LaPtAl3 (I4mm) was studied in DFT-r2SCAN, where its formation energy equals -0.92 eV per atom. Within r2SCANh, Sc18Mo2O30(SO6) (P-3) is found to have a formation energy of -3.42 eV per atom. Within DFT-r2SCAN, EuAg₄Ga (Cmmm, #65) is found to have a formation energy of -0.22 eV per atom. HfTaFe₄ (P3̄m1, #164) was studied in DFT-r2SCAN, where its formation energy equals -0.16 eV per atom.